crystal; symmetry; system; theory; remark; result
Al2Ti; Cmmm; (O_i + V_Al) complex, vacancy at the Al 2b Wyckoff site, a axis shorter than b axis; RPBE; not checked against measurements; "formation energy relative to the most stable O site in the extreme Al-rich limit, where a native defect has zero formation energy 1.16 eV; formation energy relative to the most stable O site in the extreme Ti-rich limit, where a native defect has zero formation energy 0.46 eV; relative formation energy of O (most stable site = 0) at chemical potentials midway between the two limits 0.81 eV"
YSi; Cmcm; (O_i + V_Y) complex, in a hole beside the vacant site; GGA-PBEsol; "not checked against measurements; probably only metastable against splitting into two defects"; "formation energy relative to the most stable O site in the extreme Y-rich limit, where a native defect has zero formation energy 5.78 eV; formation energy relative to the most stable O site in the extreme Si-rich limit, where a native defect has zero formation energy 1.31 eV; relative formation energy of O (most stable site = 0) at chemical potentials midway between the two limits 3.10 eV"